Calculated properties

Calculations on a neutral interstitial Li atom in Rb₂PtAs₂ in C2/c, monoclinic (30-atom supercell) with r²SCAN+D3(BJ) yield a net spin moment of the cell of 1 μB and a largest spin moment on one atom of 0.152 μB.

Calculations on a Sb-on-Mg substitution in Li₂CaMgCl₆ in R3, rhombohedral (1-in-4 replacement) with PBEsol+SOC yield a net spin moment of the cell of 0.949 μB, a largest spin moment on one atom of 0.341 μB and a largest orbital moment on one atom, in size of 0.010 μB.

With PBEsol, we obtain for a Pd-on-Si substitution in eulytite (Bi₄Si₃O₁₂) (1-in-6 replacement) a net spin moment of the cell of 2 μB and a largest spin moment on one atom of 0.655 μB.

Calculations on a Ru-on-Ta substitution in BaTa₂O₆ in P-31m, trigonal (dopant: Ru, 16.7%) with PBEsol yield a net spin moment of the cell of 3.001 μB and a largest spin moment on one atom of 1.974 μB.

Calculations on Fe substituting for Mn in MnCr2SnO6 in R3 (1 in 4) with r2SCAN yield a net spin moment of the cell of 5 μB and a largest spin moment on one atom of 4.262 μB.

Calculations on a Zr-on-vanadium substitution (next to 3 F and 3 O) in V₄O₃F₅ in Imm2, orthorhombic (1-in-12 replacement) with SOGGA yield a net spin moment of the cell of 26 μB and a largest spin moment on one atom of 2.427 μB.

With PBEsol, we obtain for a Cl-on-O substitution in GdSnO in P4/nmm, tetragonal (1-in-8 replacement) (remark: doubtful) a net spin moment of the cell of 55.74 μB.

With PBEsol, we obtain for a Pb-on-Ir substitution in a sheet of IrSF (1-in-12 replacement) a net spin moment of the cell of 1 μB and a largest spin moment on one atom of 0.080 μB.